Calculated properties

[ωB97M-V/SMD//B3LYP-D4 with 12 explicit outer waters and a learned potential's vibrations] aqueous conversion of [Cr(NH3)(H2O)5]²⁺ (octahedral, quintet) to [Cr(NH3)(H2O)4]²⁺ (square pyramidal, quintet), liquid water as the balancing species (remark: not checked against measurements; unsure by about 10 kJ/mol): standard Gibbs free energy change at 25 °C = 8.0 kJ mol⁻¹
[DLPNO-CCSD(T)/CBS//B3LYP-D4 plus ωB97M-V/SMD solvation with no outer waters] conversion of [Pd(C2H7NO)(H2O)2]²⁺ to [Pd(C2H7NO)2]²⁺ in water with uptake of one C2H7NO and loss of 2 H2O, ligand, in any protonation state: ethanolamine (remark: the same calculation in ωB97M-V/SMD missed its lab check; the method's mean absolute error on like measurements is 9.5 log units): base-10 logarithm of the binding constant K at 25 °C = 16.5
[harmonic transition-state theory on r2SCAN+rVV10//rev-vdW-DF2] dissociation of adsorbed CHCCH into adsorbed CHC and CH on the Ni/Si-terminated NiSi(111) surface bearing 13.0 O atoms per nm², 1.16 nm² surface supercell (remark: the same calculation in rev-vdW-DF2 missed its lab check on clean surfaces' barriers; the surface itself rearranges; the layer rearranges into a lower form than its reference; the layer has a lower arrangement that the search missed; the barrier may be too high, as the path starts above the reactants' lowest state; counts from the reactant's rearranged layer; the top may be too high, as its layer is in a higher form than the reactant's; may include a further rebuilding of the surface): decadic logarithm of the forward rate coefficient in s⁻¹ at 200 °C = -12.3, decadic logarithm of the forward rate coefficient in s⁻¹ at 300 °C = -7.8, decadic logarithm of the forward rate coefficient in s⁻¹ at 400 °C = -4.7
[LAK with a full core hole on r2SCAN geometries] amorphous Ga-Zn oxide (Ga:Zn = 2:1), O atom (neighbours Zn at 1.86 Å (which has 3 O), Ga at 1.90 Å (4 O), Ga at 1.90 Å (4 O); 3.92 Å from the defect) at an O vacancy (charge +2; the missing O was bonded to 2 Ga and 1 Zn; nearest metals Ga at 2.0 Å, Ga at 2.3 Å, Zn at 2.5 Å, Ga at 3.1 Å and Ga at 3.4 Å) (remark: such values missed their lab check; a learned potential made the glass; includes a lasting rearrangement of the glass): O K-edge absorption onset shift relative to the same atom without the defect = 0.07 eV, O K-edge XANES centroid shift (same atom, with defect minus without) = -0.17 eV